Crystal & Space group & Functional & Enthalpy of formation [eV atom⁻¹] \\
\hline
hexagonal TiV2B4C & P63/mmc & DFT (r2SCAN) & -0.8 \\